Calculations on the reaction Al(C2H5)2(hfac)* → Al(C2H5)2* + hfac* on Al/Cu-terminated η2-CuAl(001) (axes b < c < a) (hfac: hexafluoroacetylacetonate) with harmonic transition-state theory on r2SCAN+rVV10//rev-vdW-DF2 (remark: the same calculation in rev-vdW-DF2 missed its lab check on barriers; a lower path, on which other bonds change too, may exist; only an estimate, as no saddle converged) yield a log10 of the forward rate constant in s⁻¹ at 200 °C of -4.6, a log10 of the forward rate constant in s⁻¹ at 300 °C of -1.3, a log10 of the forward rate constant in s⁻¹ at 400 °C of 1.0, a log10 k_b (s⁻¹ per site, unit coverages) at 300 °C of 5.1 and a log10 γ at 300 °C, γ = reaction probability per gas-surface collision of 0.0. Calculations on an unsupported 1.14-nm-thick nanosheet with (001) faces, made of tetragonal PTa (space group I41md) (non-symmetric slab, 8 layers of atoms, tantalum-terminated upper face decorated with ordered chlorine adatoms (9 nm⁻²), at 300 K, current parallel to the less resistive <100> axis in the film plane) with PBEsol + non-self-consistent spin-orbit coupling on rescaled r2SCAN geometries (remark: not checked against measurements; for the clean film: functionals differ widely on its moments) yield a ballistic conductance ratio G/G_clean (same crystallographic direction) of 0.723. With ωB97M-V/SMD//B3LYP-D4, we obtain for the second intermediate in the aqueous cleavage of the Si-B bond of SiF3-BH3⁻ (a cluster model of boron-doped silicon) by water (3 further explicit waters, in pure water, associative path; at this point: adduct) a Wiberg bond index of the Si–B bond to the leaving group of 0.33, a partial charge on the central Si from IAO population analysis of 1.95 e, a net atomic charge of the leaving B from IAO population analysis of -0.35 e and a Wiberg bond index of the newly formed Si–O bond of 0.70. Calculations on a single Zr adatom on Cu(110) with transition-state theory on r2SCAN+rVV10 (remark: this method missed its lab check on barriers; the adatom is metastable, as it's lower once it enters or rearranges the surface; the prefactor is assumed, and may be tenfold off; only a scale, as the barrier is under 3 kT) yield a k_ex per path, adatom ↔ surface atom (T = 25 °C) of 1.1e+11 s⁻¹, a k_ex per path, adatom ↔ surface atom (T = 100 °C) of 1.9e+11 s⁻¹, a k_ex per path, adatom ↔ surface atom (T = 250 °C) of 3.6e+11 s⁻¹ and a k_ex per path, adatom ↔ surface atom (T = 400 °C) of 5.1e+11 s⁻¹. With DFT (PBEsol), we obtain for a single Nb adatom on monolayer 1T-HfS2 (remark: the same calculation in r2SCAN+rVV10 missed its lab check on metal adatoms) an adsorption energy relative to the free atom (negative = bound) of -5.803 eV. With dielectric-dependent r2SCAN hybrid on r2SCAN geometries, we obtain for Al-site V at an a+c mixed threading dislocation (TMD) in hexagonal AlN (space group P63mc) (Burgers vector b = 1/3⟨11-23⟩, ξ ∥ [0001], glide plane (1-100), most stable core structure found, defect spacing of 10.0 Å along the dislocation line) (remark: the same calculation in r2SCAN missed its lab check in Si; may not be converged with the cell's size) a defect–dislocation binding energy for q = 0, positive for attraction of 1.04 eV. With rev-vdW-DF2//r2SCAN+rVV10, we obtain for the reaction H2O(g) + Cl* → OH* + HCl(g) (exchange with a surface group; the molecule's H atom bonds to the surface group's Cl atom, and the rest of the molecule stays on the surface) at a surface Ga atom on otherwise clean GaN(11-20) surface (H adsorbed on a neighboring N atom, simulation cell of 1.14 nm²) (remark: not checked against measurements; no saddle was found; the barrier may be largely the molecule's release from another site) a ΔE‡ relative to the adsorbed reactants of 2.09 eV. Calculations on the reaction O(surface) + H2S(g) → S(surface) + H2O(g) on initially clean MgO(100) after S-for-O substitution at 0.7 nm⁻² (lateral cell area of 1.41 nm²) with RPBE//r2SCAN+rVV10 (remark: not checked against measurements) yield a mean energy of reaction for building up this coverage from zero of 0.27 eV. With RPBE//r2SCAN+rVV10, we obtain for the etch step *HfBr2 + HBr(g) → *HfBr2-Br + H (on 1 O), where Br is shared with Hf (HBr splitting its H-Br bond; once the site has reacted with 2 HBr) on clean m-HfO2(001) (lateral cell area of 1.06 nm²) (remark: not checked against measurements; other bonds change too; the product isn't quite the equation's; the surface is metastable, as it has a lower form) a transition-state energy relative to the final state, E_TS − E_FS of 0.93 eV. With transition-state theory on rev-vdW-DF2//r2SCAN+rVV10, we obtain for the reaction OH* + H2O2 → OOH* + H2O (surface group's replacement) on a-InGaZnO4 at a surface coverage of 6.9 OH/nm² (periodic cell with a 1.16 nm² cross section) (remark: not checked against measurements; a higher saddle may lie on the way; one patch of a glass that a learned potential made; the products lie above the transition state) a base-10 log of the elementary-step rate constant, in s⁻¹, from the adsorbed initial state at 400 °C of 7.7. Calculations on antimony replacing one silicon atom 4.6 Å beneath the C54-phase TiSi2(131) surface terminated by silicon and titanium (a < b < c setting) with RPBE on rescaled rev-vdW-DF2 geometries (remark: the same calculation in rev-vdW-DF2 missed its lab check on pure metals) yield a substitutional impurity formation energy (μ_Sb set by gaseous SbH3 minus 3/2 H2, μ_Si by bulk solid Si) of 0.12 eV. With r2SCAN+rVV10, we obtain for an indium adatom on iridium (111) an adatom–Ir bond length (shortest) at the most stable site of 2.78 angstrom, an adatom height at the lowest-energy site, relative to the outermost atom of the clean surface of 2.29 angstrom, a Bader charge q in the most favorable site of 0.57 e, an adatom spin moment magnitude (Hirshfeld) at the preferred adsorption site of 0.00 μB and a hcp-hollow energy minus fcc-hollow energy of -0.012 eV.